DFT results

crystal  system  method  remark  result
[VO2(OH)2]⁻ + C2H2O4 = [VO2(C2O4)(H2O)]⁻ + H2O (aqueous)  ligand, in any protonation state: oxalate  PBE0-D3(BJ)/SMD//B3LYP-D4 with no outer waters  not checked against measurements, and ωB97M-V/SMD's mean absolute error on binding constants is 8.1 log units  decadic logarithm of K_eq at 25 °C 6.9
the aqueous equilibrium [Ti(OH)4(H2O)2] + H3PO4 ⇌ [TiO(HPO4)(H2O)4] + H2O  ligand, in any protonation state: phosphate  ωB97M-V/SMD//B3LYP-D4 with 12 explicit outer waters  not checked against measurements, and ωB97M-V/SMD's mean absolute error on binding constants is 1.8 log units  decadic logarithm of K_eq at 25 °C 7.6; standard molar Gibbs energy of reaction at 25 °C -43.2 kJ mol⁻¹
[TaO(OH)3(H2O)2](aq) + H2NSO3⁻(aq) + H⁺(aq) ⇌ [Ta(H2NSO3)(OH)4(H2O)](aq) + H2O  ligand, in any protonation state: sulfamate  ωB97M-V/SMD//B3LYP-D4 with 12 explicit outer waters plus a DLPNO-CCSD(T) correction found without them  not checked against measurements, and ωB97M-V/SMD's mean absolute error on binding constants is 1.8 log units  decadic logarithm of K_eq at 25 °C -2.9
reaction [Ti(OH)4(H2O)2] + C2H5NO2 ⇌ [Ti(C2H4NO2)(OH)3(H2O)] + 2 H2O in aqueous solution  ligand, in any protonation state: glycinate  r2SCAN-D4/SMD//B3LYP-D4 with no outer waters  not checked against measurements, and ωB97M-V/SMD's mean absolute error on binding constants is 8.1 log units  decadic logarithm of K_eq at 25 °C 7.6
[NbO(OH)4(H2O)]⁻ + C2H4O2 = [NbO(C2H3O2)(OH)3(H2O)]⁻ + H2O (aqueous)  ligand, in any protonation state: acetate  r2SCAN-D4/SMD//B3LYP-D4 with 12 explicit outer waters  not checked against measurements, and ωB97M-V/SMD's mean absolute error on binding constants is 1.8 log units  decadic logarithm of K_eq at 25 °C 3.8
substitution step from [Zr(OH)4(H2O)2] + C2H2O4 to [Zr(C2O4)(OH)2(H2O)3] + H2O in water  ligand, in any protonation state: oxalate  DLPNO-CCSD(T)/CBS//B3LYP-D4 plus ωB97M-V/SMD solvation with no outer waters  not checked against measurements, and ωB97M-V/SMD's mean absolute error on binding constants is 8.1 log units  decadic logarithm of K_eq at 25 °C 15.7
complexation of [SbCl2(OH)(H2O)] by Cl⁻ in water that consumes H⁺ and yields [SbCl3(H2O)] plus H2O  -  ωB97M-V/SMD//B3LYP-D4 with 12 explicit outer waters  not checked against measurements, and ωB97M-V/SMD's mean absolute error on binding constants is 1.8 log units  decadic logarithm of K_eq at 25 °C -2.4; standard molar Gibbs energy of reaction at 25 °C 13.6 kJ mol⁻¹
reaction [Hf(OH)6]²⁻ + C2H5NO2 ⇌ [Hf(C2H4NO2)(OH)5]²⁻ + H2O in aqueous solution  ligand, in any protonation state: glycinate  ωB97M-V/C-PCM//B3LYP-D4 with no outer waters  not checked against measurements, and ωB97M-V/SMD's mean absolute error on binding constants is 8.1 log units  decadic logarithm of K_eq at 25 °C 7.3
substitution step from [WO2(H2PO4)(OH)(H2O)2] + H3PO4 to [WO(H2PO4)2(OH)2(H2O)] + H2O in water  ligand, in any protonation state: phosphate  PBE0-D3(BJ)/SMD//B3LYP-D4 with 12 explicit outer waters  not checked against measurements, and ωB97M-V/SMD's mean absolute error on binding constants is 1.8 log units  decadic logarithm of K_eq at 25 °C 1.3
complexation of [MoO2Cl(OH)(H2O)2] by Cl⁻ in water that consumes H⁺ and yields [MoO2Cl2(H2O)2] plus H2O  -  ωB97M-V/SMD//B3LYP-D4 with 12 explicit outer waters plus a DLPNO-CCSD(T) correction found without them  not checked against measurements, and ωB97M-V/SMD's mean absolute error on binding constants is 1.8 log units  decadic logarithm of K_eq at 25 °C -3.2
substitution step from [Zr(OH)4(H2O)2] + C2H8O7P2 to [Zr(C2H5O7P2)(OH)(H2O)4] + H2O in water  ligand, in any protonation state: 1-hydroxyethane-1,1-diphosphonate  r2SCAN-D4/SMD//B3LYP-D4 with no outer waters  not checked against measurements, and ωB97M-V/SMD's mean absolute error on binding constants is 8.1 log units  decadic logarithm of K_eq at 25 °C 18.0
the aqueous equilibrium [RuO(H2O)5]²⁺ + HF ⇌ [RuF(OH)(H2O)4]²⁺ + H2O  -  PBE0-D3(BJ)/SMD//B3LYP-D4 with 12 explicit outer waters  not checked against measurements, and ωB97M-V/SMD's mean absolute error on binding constants is 1.8 log units  decadic logarithm of K_eq at 25 °C -1.3
[Sb(OH)4]⁻ + H4SiO4 = [Sb(H2SiO4)(OH)2(H2O)]⁻ + H2O (aqueous)  ligand, in any protonation state: silicate  ωB97M-V/SMD//B3LYP-D4 with 12 explicit outer waters  not checked against measurements, and ωB97M-V/SMD's mean absolute error on binding constants is 1.8 log units  decadic logarithm of K_eq at 25 °C 4.1; standard molar Gibbs energy of reaction at 25 °C -23.2 kJ mol⁻¹
reaction of [TiO(H2O)5]²⁺ with C3H4O4 in water to give [TiO(C3H4O4)(H2O)4]²⁺ and H2O  ligand, in any protonation state: malonate  ωB97M-V/C-PCM//B3LYP-D4 with no outer waters  not checked against measurements, and ωB97M-V/SMD's mean absolute error on binding constants is 8.1 log units  decadic logarithm of K_eq at 25 °C -2.4
reaction [Zr(OH)4(H2O)2] + C5H8O2 ⇌ [Zr(C5H7O2)(OH)3(H2O)] + 2 H2O in aqueous solution  ligand, in any protonation state: acetylacetonate  ωB97M-V/SMD//B3LYP-D4 with 12 explicit outer waters  not checked against measurements, and ωB97M-V/SMD's mean absolute error on binding constants is 1.8 log units  decadic logarithm of K_eq at 25 °C 6.7; standard molar Gibbs energy of reaction at 25 °C -38.3 kJ mol⁻¹
reaction [Hf(OH)6]²⁻ + C2H4O2 ⇌ [Hf(C2H3O2)(OH)5]²⁻ + H2O in aqueous solution  ligand, in any protonation state: acetate  ωB97M-V/C-PCM//B3LYP-D4 with no outer waters  not checked against measurements, and ωB97M-V/SMD's mean absolute error on binding constants is 8.1 log units  decadic logarithm of K_eq at 25 °C 5.9
reaction [WO2(OH)2(H2O)2] + C2H5NO2 ⇌ [WO2(C2H4NO2)(OH)(H2O)] + 2 H2O in aqueous solution  ligand, in any protonation state: acetohydroxamate  PBE0-D3(BJ)/SMD//B3LYP-D4 with no outer waters  not checked against measurements, and ωB97M-V/SMD's mean absolute error on binding constants is 8.1 log units  decadic logarithm of K_eq at 25 °C 8.0
the aqueous equilibrium [WO2(OH)2(H2O)2] + HF ⇌ [WO2F(OH)(H2O)2] + H2O  -  PBE0-D3(BJ)/SMD//B3LYP-D4 with no outer waters  not checked against measurements, and ωB97M-V/SMD's mean absolute error on binding constants is 8.1 log units  decadic logarithm of K_eq at 25 °C 6.7
reaction [MoO4]²⁻ + C6H6O2 ⇌ [MoO3(C6H4O2)]²⁻ + H2O in aqueous solution  ligand, in any protonation state: catecholate  r2SCAN-D4/SMD//B3LYP-D4 with no outer waters  not checked against measurements, and ωB97M-V/SMD's mean absolute error on binding constants is 8.1 log units  decadic logarithm of K_eq at 25 °C 3.3
substitution step from [Hf(OH)4(H2O)2] + C2H2O4 to [Hf(C2O4)(OH)2(H2O)3] + H2O in water  ligand, in any protonation state: oxalate  PBE0-D3(BJ)/SMD//B3LYP-D4 with 12 explicit outer waters  not checked against measurements, and ωB97M-V/SMD's mean absolute error on binding constants is 1.8 log units  decadic logarithm of K_eq at 25 °C 14.7
[CrO3(OH)]⁻ + H2O2 = [CrO2(O2)(OH)]⁻ + H2O (aqueous)  ligand, in any protonation state: peroxide  DLPNO-CCSD(T)/CBS//B3LYP-D4 plus ωB97M-V/SMD solvation with no outer waters  not checked against measurements, and ωB97M-V/SMD's mean absolute error on binding constants is 8.1 log units; a large T1 diagnostic  decadic logarithm of K_eq at 25 °C 2.9
the aqueous equilibrium [HfCl3(OH)(H2O)2] + Cl⁻ + H⁺ ⇌ [HfCl4(H2O)2] + H2O  -  r2SCAN-D4/SMD//B3LYP-D4 with 12 explicit outer waters  not checked against measurements, and ωB97M-V/SMD's mean absolute error on binding constants is 1.8 log units  decadic logarithm of K_eq at 25 °C -3.7
aqueous complexation of [Zr(O2)(OH)2(H2O)2] by H2O2 to produce [Zr(O2)2(H2O)4]  ligand, in any protonation state: peroxide  ωB97M-V/SMD//B3LYP-D4 with 12 explicit outer waters  not checked against measurements, and ωB97M-V/SMD's mean absolute error on binding constants is 1.8 log units  decadic logarithm of K_eq at 25 °C 12.0; standard molar Gibbs energy of reaction at 25 °C -68.4 kJ mol⁻¹
aqueous complexation of [RuO2F(OH)(H2O)] by HF to produce [RuO2F2(H2O)2]  -  PBE0-D3(BJ)/SMD//B3LYP-D4 with 12 explicit outer waters  not checked against measurements, and ωB97M-V/SMD's mean absolute error on binding constants is 1.8 log units  decadic logarithm of K_eq at 25 °C -4.0
[SbF5(OH)]⁻ + HF = [SbF6]⁻ + H2O (aqueous)  -  r2SCAN-D4/SMD//B3LYP-D4 with no outer waters  not checked against measurements, and ωB97M-V/SMD's mean absolute error on binding constants is 8.1 log units  decadic logarithm of K_eq at 25 °C 3.6
aqueous equilibrium [SiO(OH)3]⁻ + HF ⇌ [SiF(OH)4]⁻  -  ωB97M-V/SMD//B3LYP-D4 with 12 explicit outer waters  not checked against measurements, and ωB97M-V/SMD's mean absolute error on binding constants is 1.8 log units  decadic logarithm of K_eq at 25 °C 3.7; standard molar Gibbs energy of reaction at 25 °C -21.0 kJ mol⁻¹
substitution step from [B(OH)3] + C2H5NO2 to [B(C2H4NO2)(OH)2] + H2O in water  ligand, in any protonation state: glycinate  LC-ωPBE-D3(BJ)/SMD//B3LYP-D4 with no outer waters  not checked against measurements, and ωB97M-V/SMD's mean absolute error on binding constants is 8.1 log units  decadic logarithm of K_eq at 25 °C -0.3
aqueous equilibrium [B(OH)4]⁻ + C6H6O2 ⇌ [B(C6H4O2)(OH)2]⁻ + 2 H2O  ligand, in any protonation state: catecholate  ωB97M-V/SMD//B3LYP-D4 with 12 explicit outer waters  not checked against measurements, and ωB97M-V/SMD's mean absolute error on binding constants is 1.8 log units  decadic logarithm of K_eq at 25 °C 4.4; standard molar Gibbs energy of reaction at 25 °C -24.9 kJ mol⁻¹
[Zr(OH)4(H2O)2](aq) + NCS⁻(aq) + H⁺(aq) ⇌ [Zr(NCS)(OH)3(H2O)2](aq) + H2O  ligand, in any protonation state: thiocyanate  DLPNO-CCSD(T)/CBS//B3LYP-D4 plus ωB97M-V/SMD solvation with no outer waters and a literature proton hydration energy  not checked against measurements, and ωB97M-V/SMD's mean absolute error on binding constants is 8.1 log units  decadic logarithm of K_eq at 25 °C 9.4
reaction of [Zr(OH)2(H2O)6]²⁺ with H3PO4 in water to give [Zr(H2PO4)(OH)(H2O)6]²⁺ and H2O  ligand, in any protonation state: phosphate  ωB97M-V/SMD//B3LYP-D4 with no outer waters  not checked against measurements, and ωB97M-V/SMD's mean absolute error on binding constants is 8.1 log units  decadic logarithm of K_eq at 25 °C 6.4; standard molar Gibbs energy of reaction at 25 °C -36.6 kJ mol⁻¹
[VO2(OH)2]⁻ + C2H4O2 = [VO2(C2H3O2)(OH)]⁻ + H2O (aqueous)  ligand, in any protonation state: acetate  PBE0-D3(BJ)/SMD//B3LYP-D4 with 12 explicit outer waters  not checked against measurements, and ωB97M-V/SMD's mean absolute error on binding constants is 1.8 log units  decadic logarithm of K_eq at 25 °C -1.6
substitution step from [Si(C6H5O2)(OH)3] + C6H6O2 to [Si(C6H5O2)2(OH)2] + H2O in water  ligand, in any protonation state: catecholate  PBE0-D3(BJ)/SMD//B3LYP-D4 with no outer waters  not checked against measurements, and ωB97M-V/SMD's mean absolute error on binding constants is 8.1 log units  decadic logarithm of K_eq at 25 °C -2.8